Simulation summary

* Ca₂Pt₃Zn (R3̄m, No. 166): r²SCAN phonon resistivity ρph perpendicular to c at T = 300 K 18.27 uOhm cm, phonon-induced electrical resistivity in the c direction at 300 K 10.54 uOhm cm, electron-phonon coupling strength λ 0.193, mean free path of electrons at 300 K 14.44 nm
* ScPtPdZn (I-4m2): r²SCAN phonon resistivity ρph perpendicular to c at T = 300 K 24.24 uOhm cm, phonon-induced electrical resistivity in the c direction at 300 K 4.744 uOhm cm, electron-phonon coupling strength λ 0.217, mean free path of electrons at 300 K 13.56 nm
* Y₃PdZn₂ (P4/mmm, No. 123): r²SCAN phonon resistivity ρph perpendicular to c at T = 300 K 30.46 uOhm cm, phonon-induced electrical resistivity in the c direction at 300 K 54.25 uOhm cm, electron-phonon coupling strength λ 0.449, mean free path of electrons at 300 K 4.366 nm
* Pt₂Rh (P3̄m1, No. 164): GGA-PBEsol phonon resistivity ρph perpendicular to c at T = 300 K 8.757 uOhm cm, phonon-induced electrical resistivity in the c direction at 300 K 9.638 uOhm cm, electron-phonon coupling strength λ 0.550, mean free path of electrons at 300 K 4.688 nm
* Nb₂ZrTiN₄ (P3m1, No. 156): r²SCAN phonon resistivity ρph perpendicular to c at T = 300 K 80.89 uOhm cm, phonon-induced electrical resistivity in the c direction at 300 K 49.86 uOhm cm, electron-phonon coupling strength λ 0.541, mean free path of electrons at 300 K 3.495 nm
* ReIr3 (P63/mmc): r²SCAN phonon resistivity ρph perpendicular to c at T = 300 K 21.59 uOhm cm, phonon-induced electrical resistivity in the c direction at 300 K 22.48 uOhm cm, electron-phonon coupling strength λ 0.680, mean free path of electrons at 300 K 3.771 nm
* Ti₂As (P6̄2m, No. 189): GGA-PBEsol (remark: doubtful) phonon resistivity ρph perpendicular to c at T = 300 K 205.1 uOhm cm, phonon-induced electrical resistivity in the c direction at 300 K 288.5 uOhm cm, electron-phonon coupling strength λ 1.053, mean free path of electrons at 300 K 1.468 nm
* W₂IrNi (P4/mmm, No. 123): r²SCAN phonon resistivity ρph perpendicular to c at T = 300 K 10.46 uOhm cm, phonon-induced electrical resistivity in the c direction at 300 K 20.28 uOhm cm, electron-phonon coupling strength λ 0.334, mean free path of electrons at 300 K 10.39 nm
* AgAl₄Si (I4₁/amd, No. 141): r²SCAN phonon resistivity ρph perpendicular to c at T = 300 K 24.91 uOhm cm, phonon-induced electrical resistivity in the c direction at 300 K 23.57 uOhm cm, electron-phonon coupling strength λ 0.554, mean free path of electrons at 300 K 7.430 nm
* Au₃Si (I4/mcm, No. 140), using the Ir₃Si cell parameters: GGA-PBEsol phonon resistivity ρph perpendicular to c at T = 300 K 18.33 uOhm cm, phonon-induced electrical resistivity in the c direction at 300 K 13.32 uOhm cm, electron-phonon coupling strength λ 0.621, mean free path of electrons at 300 K 6.006 nm
* CaScNi2As2 (P-3m1), on the lattice of CaYNi2As2: r²SCAN phonon resistivity ρph perpendicular to c at T = 300 K 17.64 uOhm cm, electron-phonon coupling strength λ 0.285, mean free path of electrons at 300 K 7.779 nm
* Ti₂AlC MAX phase: GGA-PBEsol phonon resistivity ρph perpendicular to c at T = 300 K 8.359 uOhm cm, phonon-induced electrical resistivity in the c direction at 300 K 34.08 uOhm cm, electron-phonon coupling strength λ 0.151, mean free path of electrons at 300 K 15.95 nm; vs experiment: resistivity 23 μΩ cm (300 K), resistivity 22.6 μΩ cm (298 K, electrical conductivity)
* Mo₂Al (I4/mcm, No. 140): r²SCAN phonon resistivity ρph perpendicular to c at T = 300 K 93.93 uOhm cm, phonon-induced electrical resistivity in the c direction at 300 K 35.43 uOhm cm, electron-phonon coupling strength λ 0.754, mean free path of electrons at 300 K 2.159 nm
* Zr2CN (P63/mmc): GGA-PBEsol phonon resistivity ρph perpendicular to c at T = 300 K 43.01 uOhm cm, phonon-induced electrical resistivity in the c direction at 300 K 43.81 uOhm cm, electron-phonon coupling strength λ 0.764, mean free path of electrons at 300 K 3.115 nm
* ZnLaRu₂Ge₂ (P4mm, No. 99), using the MgLaRu₂Ge₂ cell parameters: r²SCAN phonon resistivity ρph perpendicular to c at T = 300 K 82.14 uOhm cm, phonon-induced electrical resistivity in the c direction at 300 K 78.87 uOhm cm, electron-phonon coupling strength λ 0.528, mean free path of electrons at 300 K 3.494 nm
* SrRhAl₄Si₂ (P4/mmm, No. 123): GGA-PBEsol phonon resistivity ρph perpendicular to c at T = 300 K 21.37 uOhm cm, phonon-induced electrical resistivity in the c direction at 300 K 35.57 uOhm cm, electron-phonon coupling strength λ 0.278, mean free path of electrons at 300 K 11.93 nm
* ZrNiP (P6₃/mmc, No. 194): r²SCAN phonon resistivity ρph perpendicular to c at T = 300 K 34.24 uOhm cm, phonon-induced electrical resistivity in the c direction at 300 K 28.65 uOhm cm, electron-phonon coupling strength λ 0.465, mean free path of electrons at 300 K 4.734 nm
* Sc₃Sb₂Te (P3̄m1, No. 164): r²SCAN phonon resistivity ρph perpendicular to c at T = 300 K 21.83 uOhm cm, phonon-induced electrical resistivity in the c direction at 300 K 28.98 uOhm cm, electron-phonon coupling strength λ 0.202, mean free path of electrons at 300 K 10.56 nm
* Sc₃Pd₂Ga (P4/mmm, No. 123): r²SCAN phonon resistivity ρph perpendicular to c at T = 300 K 19.20 uOhm cm, phonon-induced electrical resistivity in the c direction at 300 K 38.42 uOhm cm, electron-phonon coupling strength λ 0.362, mean free path of electrons at 300 K 5.990 nm
* CuTaAl₆ (P4/mmm, No. 123): r²SCAN phonon resistivity ρph perpendicular to c at T = 300 K 23.34 uOhm cm, phonon-induced electrical resistivity in the c direction at 300 K 30.01 uOhm cm, electron-phonon coupling strength λ 0.851, mean free path of electrons at 300 K 4.627 nm
* MoTaNb₂C₂ (P3m1, No. 156): r²SCAN phonon resistivity ρph perpendicular to c at T = 300 K 23.44 uOhm cm, phonon-induced electrical resistivity in the c direction at 300 K 20.42 uOhm cm, electron-phonon coupling strength λ 0.355, mean free path of electrons at 300 K 8.303 nm
* HfTiNS (P3̄m1, No. 164): r²SCAN phonon resistivity ρph perpendicular to c at T = 300 K 23.77 uOhm cm, phonon-induced electrical resistivity in the c direction at 300 K 63.24 uOhm cm, electron-phonon coupling strength λ 0.563, mean free path of electrons at 300 K 4.451 nm
* MoNi₂Ga (P4/mmm, No. 123), using the MoNi₂Al cell parameters: r²SCAN phonon resistivity ρph perpendicular to c at T = 300 K 18.29 uOhm cm, phonon-induced electrical resistivity in the c direction at 300 K 21.89 uOhm cm, electron-phonon coupling strength λ 0.556, mean free path of electrons at 300 K 4.842 nm
* HfV₃Ga₂C₂ (P3m1, No. 156): r²SCAN phonon resistivity ρph perpendicular to c at T = 300 K 40.38 uOhm cm, phonon-induced electrical resistivity in the c direction at 300 K 69.55 uOhm cm, electron-phonon coupling strength λ 0.398, mean free path of electrons at 300 K 4.227 nm